DFT results

r2SCAN+rVV10 run on α-cristobalite SiO2(101) with a single-silanol density of 4.9 nm⁻², band of the antisymmetric O-H stretch of hydrogen-bonded OH2 bonded to La (one mode per cell) at the reacting site before the step La-O-H* + HfCl4 → La-O-HfCl3* + HCl (earlier: LaCp3 binds at O-H and loses Cp as CpH, then H2O replaces the grafted group's Cp with OH, releasing CpH (twice)), 1.6 nm² cell (remark: not checked against measurements; other bonds also changed, which the equation doesn't show) finished: surface-normal component of the infrared intensity per cell = 4.8 km/mol